{"formula": "monoclinic Pb2SnBeTe4", "sg": "C2/m", "xc": "DFT-PBEsol", "formation energy [eV per atom]": -0.18}
{"formula": "orthorhombic CuInSnSe4", "sg": "Imma", "xc": "WC", "formation energy [eV per atom]": -0.38}
{"formula": "monoclinic Pt7NiGe4", "sg": "C2/m", "xc": "DFT-PBEsol", "formation energy [eV per atom]": -0.34}
{"formula": "orthorhombic ZrPdSb", "sg": "Pnma", "xc": "PET-OMat-S (machine-learned potential)", "formation energy [eV per atom]": -0.74}